Computed values

ThTe2I2 (space group C2/m) by r2SCAN with independent particles and HSE06's gap, at long wavelengths -> long-wavelength birefringence in the independent-particle approximation 0.658, n(0) (IPA) 2.66
Sc2S3 (space group Fddd) by r2SCAN with independent particles and HSE06's gap, at long wavelengths -> long-wavelength birefringence in the independent-particle approximation 0.013, n(0) (IPA) 2.61